Computed values

amorphous SiO2 with 4.1 OH per nm², carrying the product of O-H* + Ru(dmpd)2 → O-Ru(dmpd)* + Hdmpd, H2 adsorbed, 1.45 nm² cell by transition-state theory on HSE06-D3(BJ)//r2SCAN+rVV10 (remark: not checked against measurements; one patch of a glass that a learned potential made; the precursor's own reaction is doubtful; the slab has a lower form) => Arrhenius activation energy E_a,des for desorption of the intact molecule, T = 250 °C 0.47 eV, log10 of the rate coefficient for molecular desorption in s⁻¹ at 150 °C 9.9, log10 of the rate coefficient for molecular desorption in s⁻¹ at 250 °C 10.9, log10 of the rate coefficient for molecular desorption in s⁻¹ at 350 °C 11.7, log10 of the rate coefficient for molecular desorption in s⁻¹ at 450 °C 12.2
β-Si3N4(0001) with 6.0 OH/nm² and 6.0 NH/nm², bis(acetylacetonato)dioxomolybdenum adsorbed, slab cell with a surface area of 1.50 nm² by transition-state theory on r2SCAN+rVV10 (remark: not checked against measurements; the slab has a lower form) => Arrhenius activation energy E_a,des for desorption of the intact molecule, T = 250 °C 1.30 eV, log10 of the frequency factor for molecular desorption in s⁻¹ at 250 °C 19.5, log10 of the rate coefficient for molecular desorption in s⁻¹ at 150 °C 4.0, log10 of the rate coefficient for molecular desorption in s⁻¹ at 250 °C 7.0, log10 of the rate coefficient for molecular desorption in s⁻¹ at 350 °C 9.0, log10 of the rate coefficient for molecular desorption in s⁻¹ at 450 °C 10.4
bare Ru(0001), trimethylaluminium adsorbed on a full inhibitor layer of bis(dimethylamino)dimethylsilane (bound by SiMe2(NMe2)2 → SiC6H17N2* + ½ H2; 1.9 per nm²), less one molecule per cell,, 1.57 nm² cell by transition-state theory on r2SCAN+rVV10 (remark: not checked against measurements; with estimated vibrations) => Arrhenius activation energy E_a,des for desorption of the intact molecule, T = 250 °C 2.03 eV, log10 of the frequency factor for molecular desorption in s⁻¹ at 250 °C 18.5, log10 of the rate coefficient for molecular desorption in s⁻¹ at 150 °C -5.7, log10 of the rate coefficient for molecular desorption in s⁻¹ at 250 °C -1.1, log10 of the rate coefficient for molecular desorption in s⁻¹ at 350 °C 2.1
clean (110) surface of tungsten, bis(cyclopentadienyl)dimethylhafnium adsorbed on a full inhibitor layer of butanal (bound by butanal → C4H7O* + ½ H2; 4.0 per nm²), less one molecule per cell,, slab cell with a surface area of 1.48 nm² by transition-state theory on optB88-vdW//r2SCAN+rVV10 (remark: not checked against measurements; with estimated vibrations) => Arrhenius activation energy E_a,des for desorption of the intact molecule, T = 250 °C 0.94 eV, log10 of the rate coefficient for molecular desorption in s⁻¹ at 150 °C 6.6, log10 of the rate coefficient for molecular desorption in s⁻¹ at 250 °C 8.8, log10 of the rate coefficient for molecular desorption in s⁻¹ at 350 °C 10.2
amorphous HfO2 with 6.7 OH/nm², HfCl4 adsorbed on a full inhibitor layer of benzenethiol (bound by PhSH + OH* → C6H5S* + H2O; 4.2 per nm²), less one molecule per cell,, slab cell with a surface area of 1.19 nm² by transition-state theory on r2SCAN+rVV10 (remark: not checked against measurements; one patch of a glass that a learned potential made; with estimated vibrations) => Arrhenius activation energy E_a,des for desorption of the intact molecule, T = 250 °C 1.23 eV, log10 of the frequency factor for molecular desorption in s⁻¹ at 250 °C 18.6, log10 of the rate coefficient for molecular desorption in s⁻¹ at 150 °C 3.9, log10 of the rate coefficient for molecular desorption in s⁻¹ at 250 °C 6.7, log10 of the rate coefficient for molecular desorption in s⁻¹ at 350 °C 8.6
amorphous Al2O3 with 7.2 OH/nm², tetraisopropoxohafnium adsorbed, slab cell with a surface area of 2.22 nm² by transition-state theory on HSE06-D3(BJ)//r2SCAN+rVV10 (remark: not checked against measurements; includes a surface proton's move; one patch of a glass that a learned potential made; the slab has a lower form) => Arrhenius activation energy E_a,des for desorption of the intact molecule, T = 250 °C 2.64 eV, log10 of the rate coefficient for molecular desorption in s⁻¹ at 150 °C -8.6, log10 of the rate coefficient for molecular desorption in s⁻¹ at 250 °C -2.6, log10 of the rate coefficient for molecular desorption in s⁻¹ at 350 °C 1.4, log10 of the rate coefficient for molecular desorption in s⁻¹ at 450 °C 4.4